Calculated properties

Task: estimate the r2SCAN+rVV10 result for a substrate-free HfO2 film 5 cation layers thick, cut parallel to the (111) plane of the monoclinic P21/c crystal (with 6 H2O taken up on each face per 49 Å² cell) (remark: not checked against measurements).
Answer: surface excess stress parallel to the cell edge of length 7.26 Å (positive values indicate tension) -0.17 N/m, surface stress in the in-plane direction orthogonal to the 7.26 Å edge of the surface cell (positive values tensile) -1.47 N/m and surface shear stress magnitude along the 7.26 Å cell vector 1.05 N/m